Simulation summary

Crystal, Case, Functional, Remark, Result
amorphous SiO₂ with 4.1×10¹⁴ F atoms/cm², "etch step (*O)3SiF + H(g) → (*O)2SiHF + *O• (H• breaking the Si-O back bond, from the Si side), initial bond lengths at one Si site: Si–F 1.56 Å, Si–O 1.61, 1.62, 1.63 Å, cell area 1.45 nm²", r2SCAN+rVV10, "one patch of a glass that a learned potential made; one site of one small amorphous model; the surface is metastable, as it has a lower form", length of the new Si-H bond in the product 1.46 Å
PH₃ adsorbate on a substrate-free MoSe₂ monolayer, "coverage 0.66 × 10¹⁴ cm⁻², molecular state", r2SCAN+rVV10, -, net Bader charge on the adsorbate 0.01 e; vacuum level shift on adsorption -0.11 eV
interstitial O near the interface of SiO2 on Si0.5Ge0.5(001) strained to Si, "0.9 Å into the Si0.5Ge0.5 from interface 2, bonded to 2 Si at charge 0, bonded to 2 Si at charge -2, Fermi level at the VBM of Si0.5Ge0.5, against O2 molecules", r²SCAN, one site in one model; the defect moves or rebonds away from this site; not checked against measurements, formation energy (charge 0) -3.88 eV
fluorine-terminated m-HfO₂(1̄11) with a F surface density of 18.3 nm⁻², "ligand transfer F* + TiCl4 → Cl* + TiFCl3, which hands Cl to a top Hf atom (originally bonded to 5 F and 3 O; already with 2 Cl in place of as many F; already 2.8 Å from its original site), lateral cell area of 1.31 nm²", r2SCAN+rVV10, "not checked against measurements; the starting surface has a lower form; the surface is metastable, as it has a lower form", "reaction energy (from the separated reactants to the separated products) 0.24 eV; reaction energy (from the separated reactants to the adsorbed products, before desorption) 0.39 eV; reaction energy (from the separated reactants to the separated products, in the surface's lowest form found) -0.03 eV"
bare Al(111), "ordered monolayer of the thiol C8H18S (R-SH → RS* + ½ H2, R = octyl), 3.63 molecules per nm², 1 per cell", r2SCAN+rVV10 on rev-vdW-DF2 geometries, not checked against measurements, work function of the uncoated surface 4.17 eV
2×1-reconstructed Ge(100) with each dimer atom terminated by one H, "reaction Ge-H* + MgCp2 → Ge-Mg(C5H5)* + CpH (ligand exchange on a hydrogen-ended surface), 1.28 nm² slab cell", RPBE//r2SCAN+rVV10, not checked against measurements, "adsorption energy before reaction (negative if bound) 0.38 eV; reaction energy (from the separated reactants to the separated products) 0.28 eV; reaction energy (from the separated reactants to the adsorbed products, before desorption) 0.76 eV; desorption energy of the gaseous product -0.48 eV"
reaction CoCp(CO)2* → Co(cyclo[CCHCHCHCH])(CO)2* + H* on Si-terminated CoSi2(111) precovered with 6.1 I per nm², simulation cell of 1.49 nm² in the surface plane, rev-vdW-DF2, "the layer rearranges into a higher form than its reference, and a lower one may exist; the search may have missed a lower arrangement of the layer", C-H distance in the transition state (breaking bond) 1.24 Å; magnitude of the transition state's imaginary frequency (rigid slab) 217 cm-1; net Bader charge on the adsorbate in the transition state -0.44 e; zero-point correction to the forward barrier -0.16 eV
magnesia, "complex of Al on the Mg site and B on the Mg site (Al_Mg–B_Mg), charge +1, spin 1/2, about Cs symmetry, nucleus: Al with 6 O at 1.91 to 2.07 Å, part of the defect, 3.5 Å from the atom with the most spin", PBEsol on HSE06 geometries, -, net spin on the atom (in its Voronoi cell) 0.001 electrons
reaction NiCp2(g) + 3 SiH2Cl2(g) → NiSi(s) + 2 CpH(g) + 2 SiHCl3(g) + H2(g), -, rev-vdW-DF2, "this method missed its lab check, putting depositions too far uphill", electronic reaction energy -2.19 eV; reaction free energy with each gas at 1 bar (200 °C) -2.58 eV; reaction free energy with each gas at 1 bar (300 °C) -2.67 eV; reaction free energy with each gas at 1 bar (400 °C) -2.77 eV
outward diffusion of H at the TiN(100) surface, "1.4 hydrogen atoms nm⁻², deeper (2.15–4.3 Å) to shallow (≤ 2.15 Å) subsurface site, each the most stable in its range, no quantum tunneling", rev-vdW-DF2 + harmonic transition-state theory, not checked against measurements, log10 of the rate constant in s⁻¹ (200 °C) 5.0; log10 of the rate constant in s⁻¹ (300 °C) 6.5; log10 of the rate constant in s⁻¹ (400 °C) 7.5
transition state for diffusion of N into the Mo/Si-terminated tetragonal MoSi2(110) surface, "the weakest-bound atom of a 9.3 N atoms/nm² adlayer (5 per cell), others kept on the surface, between its most stable site within 2.15 Å below the surface and that 2.15–4.3 Å deep", rev-vdW-DF2, "the layer reconstructs the surface, and other reconstructions may be lower", height of N above the clean surface's top atoms -1.87 Å; distance from N to the nearest Si 1.72 Å; distance from N to the nearest Mo 2.24 Å; distance from N to the nearest other N of the layer 3.07 Å; Bader charge of N -1.91 e
gaseous LaCl2(OSiMe3), name: dichloro(trimethylsiloxo)lanthanum, binary-encounter-Bethe (BEB) theory on Hartree-Fock orbitals with an ωB97M-V threshold, not checked against measurements, peak total electron-impact ionization cross section 24.3 Å²; electron energy at the peak of the ionization cross section 72 eV
a-Ga-Zn-O (cation ratio Ga:Zn = 5:1), "O atom (bonded to 3 Ga; 3.20 Å from the defect) at interstitial H (charge +1; as a hydroxyl; nearest metals Ga at 2.4 Å, Ga at 2.5 Å, Ga at 2.9 Å, Ga at 3.0 Å and Ga at 3.0 Å)", r²SCAN, such values missed their lab check; a learned potential made the glass, quadrupole coupling C_Q of ¹⁷O 5.98 MHz; field-gradient asymmetry η 0.10
orthorhombic Hf0.5Zr0.5O2 between TiN(111) electrodes with 5.6 more O per nm², "Al on Zr's site (3.1 Å into the orthorhombic Hf0.5Zr0.5O2 from the electrode's outer plane that the polarization points away from; nearest its centre are Al at 0.0 Å, O at 1.8 Å and O at 1.8 Å) in a stack", PBEsol on r2SCAN geometries, atoms' shifts narrowly missed their lab check; one small model of the interface; the oxide has a head-to-head domain wall, "initial-state O 1s binding-energy shift caused by the defect (one atom 3.2 Å from the defect's centre) -0.05 eV; initial-state Ti 2p binding-energy shift caused by the defect (one atom 3.3 Å from the defect's centre) 0.25 eV; initial-state O 1s binding-energy shift caused by the defect (one atom 3.3 Å from the defect's centre) -0.14 eV; initial-state Hf 4f binding-energy shift caused by the defect (one atom 3.3 Å from the defect's centre) 0.01 eV; initial-state Zr 3d binding-energy shift caused by the defect (one atom 3.4 Å from the defect's centre) -0.07 eV; initial-state O 1s binding-energy shift caused by the defect (one atom 3.5 Å from the defect's centre, the lower in value of 2 sorts there) -0.08 eV"
the gas-phase reaction Zr(N(CH3)2)4 + Si(NH2)4 → Zr(N(CH3)2)3(NH2) + Si(NH2)3(N(CH3)2), second reactant: a molecular model of an amino group; surface modeled: silicon nitride, ωB97X-D3(BJ), -, Zr-N distance (new bond in the first product) 2.08 Å; Zr-N Mayer bond order (new bond in the first product) 0.98; Hirshfeld charge on the Zr in the first product 0.68 e; Si-N distance (new bond in the second product) 1.72 Å; Si-N Mayer bond order (new bond in the second product) 1.11; Hirshfeld charge on the Si in the second product 0.47 e
(100)-oriented LiF surface, "ligand transfer F* + MoO2Cl2 → Cl* + MoO2FCl, which hands Cl to a top Li atom (originally bonded to 5 F), lateral cell area of 1.18 nm²", rev-vdW-DF2//r2SCAN+rVV10, not checked against measurements, adsorption energy before reaction (negative if bound) -0.49 eV; reaction energy (from the separated reactants to the separated products) 0.41 eV